{"formula": "Pd3ZnAl2", "sg": "No. 123", "xc": "r2SCAN meta-GGA", "ρλ along the worst axis [×10⁻¹⁶ Ω m²]": 9.24}
{"formula": "Co2TaGa", "sg": "No. 194", "xc": "r2SCAN meta-GGA", "ρλ along the worst axis [×10⁻¹⁶ Ω m²]": 43.5}
{"formula": "Ba3Au2Bi2", "sg": "No. 12", "xc": "r2SCAN+rVV10", "ρλ along the worst axis [×10⁻¹⁶ Ω m²]": 107}
{"formula": "LaAuZn2Ge", "sg": "I4mm", "xc": "r2SCAN meta-GGA", "ρλ along the worst axis [×10⁻¹⁶ Ω m²]": 18.3}
{"formula": "Hf2IrGa2", "sg": "No. 128", "xc": "r2SCAN meta-GGA", "ρλ along the worst axis [×10⁻¹⁶ Ω m²]": 111}
{"formula": "SrNi2P", "sg": "No. 166", "xc": "r2SCAN meta-GGA", "ρλ along the worst axis [×10⁻¹⁶ Ω m²]": 188}
{"formula": "Ba2Ca3Ga2", "sg": "No. 12", "xc": "r2SCAN meta-GGA", "ρλ along the worst axis [×10⁻¹⁶ Ω m²]": 235}
{"formula": "Sc2ZrRu3", "sg": "No. 164", "xc": "r2SCAN meta-GGA", "ρλ along the worst axis [×10⁻¹⁶ Ω m²]": 9.64}
{"formula": "BaMg9Ga3", "sg": "C2/m", "xc": "r2SCAN meta-GGA", "ρλ along the worst axis [×10⁻¹⁶ Ω m²]": 24.1}
{"formula": "BaNi2Bi2", "sg": "No. 139", "xc": "r2SCAN meta-GGA", "ρλ along the worst axis [×10⁻¹⁶ Ω m²]": 25.7}
{"formula": "Zr2TiNi3PdAs4", "sg": "No. 6", "xc": "r2SCAN meta-GGA", "ρλ along the worst axis [×10⁻¹⁶ Ω m²]": 139}
{"formula": "Ca3LaSe4", "sg": "No. 139", "xc": "r2SCAN+rVV10", "ρλ along the worst axis [×10⁻¹⁶ Ω m²]": 38.2}